Q: What does LAK on r²SCAN geometries give for an O atom (bonded to 2 In and 1 Zn; 2.73 Å from the defect) at an O vacancy (charge 0; the missing O was bonded to 1 In, 2 Ga and 1 Zn; nearest metals Zn at 1.7 Å, Ga at 1.8 Å, Ga at 1.9 Å, In at 2.5 Å and Zn at 3.7 Å) in a-InGaZnO<sub>4</sub> at a low density of 5.24 g/cm³ (remark: such values missed their lab check; a learned potential made the glass)?
A: The nuclear quadrupole coupling constant C_Q of ¹⁷O is 3.99 MHz.